Calculations on one He atom on free-standing monolayer h-BN with a divacancy (at the transition state for passing through) with RPBE-D3(0) on r2SCAN+rVV10 geometries yield a size of the largest atomic magnetic moment antiparallel to the main moment, integrated over its PAW sphere of 0.61 Bohr magnetons and a m_max in the PAW sphere of 0.61 Bohr magnetons.